formula & case & theory & remark & ¹⁷O quadrupolar coupling constant C_Q [MHz] \\
\hline
amorphous InGaZnO₄ generated with a cooling rate of 3 K/ps & O atom (bonded to 2 Ga and 1 Zn at 1.81 to 1.95 Å), defect-free, quenched sample 4 & r2SCAN with semicore states & such values missed their lab check; a learned potential made the glass & 4.94 \\